DFT results

aminated monoclinic HfO2(001), with 3.8 bridging NH2 and 3.8 bridging OH per nm², etch step *Hf + *OH + HF(g) + NH3(g) → *Hf-F + H2O(g) + NH3(g) (HF turning OH into H2O, with NH3 as the proton's relay), 1.06 nm² cell; transition-state theory on ωB97M-V//r2SCAN+rVV10 (remark: not checked against measurements; the barrier may be largely the molecule's release from another site; the products lie above the transition state; the surface is metastable, as it has a lower form); log10 of the surface reaction rate constant in s⁻¹ at 25 °C, from the adsorbed state 2.2; log10 of the surface reaction rate constant in s⁻¹ at 250 °C, from the adsorbed state 6.6; log10 of the surface reaction rate constant in s⁻¹ at 600 °C, from the adsorbed state 9.0
non-crystalline In–Ga–Zn oxide with [In]:[Ga]:[Zn] = 4:1:1, Zn atom (bonded to 5 O; to 4 O without the defect; 2.46 Å from the defect) at interstitial H (charge -1; as a hydroxyl; nearest metals Zn at 2.5 Å, In at 2.8 Å, In at 2.8 Å, Ga at 3.0 Å and Ga at 3.1 Å); DFT-r2SCAN (remark: such values missed their lab check; a learned potential made the glass; it may ionize in a larger cell; metals trap two of the electrons, and in HSE06 such forms are almost never as stable as charge +1); ⁶⁷Zn quadrupolar coupling constant C_Q -30.3 MHz; electric-field-gradient (EFG) asymmetry η 0.42
InGaZnO<sub>4</sub> (amorphous), O atom (bonded to 1 In and 2 Ga; 3.02 Å from the defect) (the lower in coupling of 2 such) at interstitial H (charge +1; as a hydroxyl; nearest metals Ga at 2.5 Å, Ga at 2.6 Å, In at 2.6 Å, Ga at 2.9 Å and Zn at 3.1 Å); DFT-r2SCAN (remark: such values missed their lab check; a learned potential made the glass; the sign means little, as η is near 1); electric quadrupole coupling constant C_Q of the O-17 nucleus -4.43 MHz; electric-field-gradient (EFG) asymmetry η 0.97
regular O site near the interface between amorphous InGaZn<sub>4</sub>O<sub>7</sub> and amorphous HfO<sub>2</sub> on top of it, 6.6 Å into the amorphous InGaZn4O7 from interface 2, total charge +1, reaction: O-H → H on another O, sought towards the channel's middle; HISS + transition-state theory with a kT/h prefactor (remark: one path at one site in one model; not checked against measurements); base-10 logarithm of the reverse rate constant (s⁻¹) including zero-point energy at 125 °C 8.6; base-10 logarithm of the reverse rate constant (s⁻¹) including zero-point energy at 400 °C 10.6